Simulation summary

## Sn₂O₃F₂ in C2/m, monoclinic
r2SCAN meta-GGA results
volume: 13.5 Å³/atom

## BiCuO₂ in P2₁/m, monoclinic
HSE06 hybrid DFT results
calculated band gap: 1.89 eV